Relaxed structures from a DFT study of a free-standing (010) film of 6 cation layers cut from monoclinic (P21/c) HfO2; with 4 H2O taken up on each face per 26 Å² cell

They can include metastable forms, forms that only their symmetry keeps from distorting, and reference structures, such as a clean host or a free molecule. Many lattices were held, and may come from another functional. Learned potentials proposed many of the starting structures, and made any amorphous part.

A film (16 H, 12 Hf and 32 O atoms), relaxed in r2SCAN+rVV10:
60
Lattice="5.0868 0 0 0.8486 5.1799 0 0 0 36.1" pbc="T T F"
H 2.925 0.078 6.987
H 4.608 4.062 7.518
O 3.701 4.45 7.502
H 2.008 3.533 7.671
O 1.068 3.39 7.875
H 0.966 2.487 8.299
H 0.595 0.374 8.921
O 0.585 1.246 9.327
H 3.623 4.874 9.283
H 1.06 3.702 9.722
H 3.989 1.807 9.784
O 3.316 2.441 10.111
O 3.613 5.07 10.236
O 0.976 3.521 10.671
Hf 1.68 1.498 11.114
Hf 4.205 3.655 11.646
O 5.007 1.711 12.175
O 2.275 0.093 12.638
O 2.682 2.66 12.732
O 5.389 4.298 13.201
Hf 3.861 1.061 13.755
Hf 2.067 4.093 14.205
O 0.516 0.839 14.796
O 3.225 2.483 15.224
O 3.644 5.076 15.324
O 0.948 3.429 15.772
Hf 1.66 1.5 16.359
Hf 4.276 3.655 16.787
O 4.99 1.726 17.384
O 2.286 0.083 17.825
O 2.711 2.673 17.913
O 5.414 4.317 18.351
Hf 3.853 1.064 18.949
Hf 2.082 4.09 19.38
O 0.519 0.835 19.974
O 3.223 2.483 20.413
O 3.648 5.073 20.513
O 0.937 3.422 20.934
Hf 1.651 1.502 21.534
Hf 4.281 3.651 21.98
O 4.988 1.726 22.56
O 2.265 0.066 23.013
O 2.698 2.678 23.088
O 5.434 4.31 23.547
Hf 3.803 1.047 24.079
Hf 2.094 4.066 24.634
O 0.449 0.803 25.206
O 3.206 2.447 25.474
O 3.736 4.977 25.64
H 0.768 1.61 25.659
H 5.084 3.798 26.028
O 0.865 3.352 26.131
H 3.24 2.267 26.436
H 2.795 0.277 26.477
H 0.791 2.926 27.63
O 3.215 1.482 28.005
H 4.046 1.837 28.379
H 2.457 1.894 28.461
O 0.697 2.592 28.586
H 0.644 3.396 29.113
